V5Al3 (C2/m) by r²SCAN+SOC => DOS near E<sub>F</sub> (about ±0.4 eV) 0.809 states/eV per atom
YLa<sub>2</sub>Sb<sub>2</sub> (P4/mbm) by revTPSS => DOS near E<sub>F</sub> (about ±0.4 eV) 0.898 states/eV per atom
RuMoNb<sub>6</sub> (Pm-3), Ti substituting for Nb, 1-in-24 replacement by DFT-r2SCAN => DOS near E<sub>F</sub> (about ±0.4 eV) 0.966 states/eV per atom
Al<sub>8</sub>Fe<sub>5</sub> (I-43m) by DFT-HSE06 => DOS near E<sub>F</sub> (about ±0.4 eV) 0.294 states/eV per atom, DOS spin polarization near E<sub>F</sub> -6.58 %, largest local magnetic moment (spin contribution) 2.862 μ_B
Co<sub>3</sub>Si (P6<sub>3</sub>/mmc), In substituting for Co, 1-in-18 replacement by DFT-PBEsol => DOS near E<sub>F</sub> (about ±0.4 eV) 1.326 states/eV per atom
Ni<sub>4</sub>IrCa<sub>2</sub>Sb<sub>3</sub> (C222), Cu substituting for Ni (site 3 of 3), 1-in-12 replacement by HISS => DOS near E<sub>F</sub> (about ±0.4 eV) 0.498 states/eV per atom
Co6Ni7Cu (P3m1), Zn substituting for Co (site 1 of 6), 16.7% Zn by DFT-r2SCAN => DOS near E<sub>F</sub> (about ±0.4 eV) 0.851 states/eV per atom, DOS spin polarization near E<sub>F</sub> -63.12 %, total magnetization of the cell 13.52 μ_B, largest local magnetic moment (spin contribution) 1.993 μ_B
NiPt<sub>3</sub>Se<sub>8</sub> (R-3m), Co substituting for Pt, 1-in-12 replacement by DFT-r2SCAN => DOS near E<sub>F</sub> (about ±0.4 eV) 0.221 states/eV per atom
Nb<sub>5</sub>Te<sub>4</sub> (I4/m), B substituting for Te, 1-in-12 replacement by DFT-HSE06 => DOS near E<sub>F</sub> (about ±0.4 eV) 0.427 states/eV per atom
La<sub>5</sub>Si<sub>3</sub>O (Fmmm) by DFT-HSE06 => DOS near E<sub>F</sub> (about ±0.4 eV) 0.649 states/eV per atom
AgCo<sub>4</sub>WNb<sub>2</sub> (Pmmm) by DFT-PBEsol => DOS near E<sub>F</sub> (about ±0.4 eV) 0.960 states/eV per atom
chrome carbide (R-3c), vanadium substituting for Cr, 1-in-24 replacement by DFT-r2SCAN => DOS near E<sub>F</sub> (about ±0.4 eV) 0.993 states/eV per atom
ordered HfS<sub>0.75</sub>Se<sub>0.75</sub>Te<sub>0.5</sub> (P1), neutral Se-on-S antisite (site 1 of 3), 24 atoms per supercell by DFT-r2SCAN => DOS near E<sub>F</sub> (about ±0.4 eV) 0.144 states/eV per atom
Al<sub>4</sub>Ni<sub>3</sub>Co (Pmmm), Sn substituting for Al (next to 4 Co and 4 Ni), 1-in-16 replacement by DFT-PBEsol => DOS near E<sub>F</sub> (about ±0.4 eV) 0.517 states/eV per atom, DOS spin polarization near E<sub>F</sub> -0.81 %, total magnetization of the cell 1.038 μ_B, largest local magnetic moment (spin contribution) 0.253 μ_B
Zn<sub>3</sub>Mg<sub>4</sub> (P6/mmm), neutral He in an interstitial position, 42 atoms per supercell by DFT-HSE06 => DOS near E<sub>F</sub> (about ±0.4 eV) 0.268 states/eV per atom
CoFe<sub>3</sub>N<sub>4</sub> (P-43m) by rSCAN => DOS near E<sub>F</sub> (about ±0.4 eV) 0.540 states/eV per atom